diamond cubic Si (Fd-3m), Bi on Si's site next to C on Si's site, charge -1, Cs but nearly C3v symmetry, local vibrational mode: the highest of 2 by r2SCAN meta-GGA → harmonic vibrational frequency shift on substituting ¹³C for the defect's ¹²C -24.0 cm^-1
monoclinic HfO2 (P21/c), substitutional carbon impurity at the oxygen site complexed with a substitutional strontium impurity at the hafnium site, charge +4, at a 3-fold site of O, C1 symmetry, local vibrational mode: the 2nd highest of 4 by r2SCAN meta-GGA (remark: its lab check passed, but had no case like this) → harmonic vibrational frequency shift on substituting ¹³C for the defect's ¹²C -39.8 cm^-1
4H-SiC (P63mc), substitutional germanium impurity at the silicon site complexed with hydrogen at an interstitial site, 4H polytype, charge +1, Cs symmetry, local vibrational mode: the highest of 2, mainly a stretch of C-H by r2SCAN meta-GGA → H→D isotope shift of the defect's harmonic vibrational frequency -724.7 cm^-1, harmonic H/D frequency ratio with the defect's H replaced by D 1.359, Δν_harm (¹²C→¹³C, one C at 1.11 Å from defect H) -8.2 cm^-1